DFT results

crystal, symmetry, case, theory, frequency below which heat is carried in 100 nm grains (50%) [cm-1], frequency below which heat is carried in 100 nm grains (90%) [cm-1]
rhombohedral Y₆UO₁₂, "R3̄, #148", at 300 K, DFT (r2SCAN), 71, 255
tetragonal Sr₂MgRhO₆, "I4/m, #87", at 300 K, DFT (r2SCAN), 116, 554
monoclinic CsBa₂Br₅, "P2₁/c, #14", at 300 K, r2SCAN+rVV10, 23, 79
monoclinic PtSnF₆, "C2/m, #12", at 300 K, r2SCAN+rVV10, 50, 201
tetragonal SrCaCr₂O₈, "I4̄m2, #119", at 300 K, DFT (r2SCAN), 61, 163
Cu2MgIn2S5, Cm, at 300 K, DFT (r2SCAN), 44, 93
orthorhombic IrS₂, "Pnma, #62", at 600 K, DFT (r2SCAN), 95, 157
rhombohedral NaInO₂, "R3̄m, #166", at 600 K, DFT (r2SCAN), 111, 215